DFT results

Calculations on the reaction CH2CHCCH* + O* → CHCHCCH* + OH* on Ru(10-15) with rev-vdW-DF2 (remark: not checked against measurements) yield a reaction energy (each species adsorbed separately) of 0.19 eV.

With r2SCAN+rVV10//rev-vdW-DF2, we obtain for the surface reaction MoO(OH)Br2_ads → MoOBr2_ads + OH_ads over Mo(321) (remark: this method puts whole depositions too far uphill; a pose with a barely broken bond is lower) a reaction energy (each species adsorbed separately) of -0.58 eV.